Simulation summary

| Formula | Space group | System | Theory | max. atomic spin moment ms [μB] |
|---|---|---|---|---|
| lithium vanadium fluoride (LiVF3) | R3c, No. 161 | - | PBEsol+U | 2.753 |
| zirconium hafnium nitride (Zr3Hf3N8) | Imm2, No. 44 | V_{Hf}^0 (6-fold site), 28-atom simulation cell | BLYP | 0.335 |